DFT results

rev-vdW-DF2 run on a single Co adatom on monolayer h-BN under 3% of biaxial tension (remark: the same calculation in r2SCAN+rVV10 missed its lab check on barriers; a closer site of lower spin may have been missed) finished: E_a for hopping along the fast-diffusion direction = 0.133 eV